[LAK on r2SCAN geometries] amorphous InGaZnO4, H atom (neighbours In at 1.78 Å (which has 4 O), In at 2.06 Å (5 O); nearest O at 2.45 and 2.71 Å) at an O vacancy holding two H (charge +2; as one H on metal and a hydroxyl; the missing O was bonded to 3 In; nearest metals In at 2.0 Å, In at 2.1 Å, In at 2.3 Å, Zn at 3.1 Å and In at 3.2 Å) (remark: such values missed their lab check, which had only other elements; a learned potential made the glass): C_Q (e²qQ/h) of ²H = 0.064 MHz, electric-field-gradient (EFG) asymmetry η = 0.19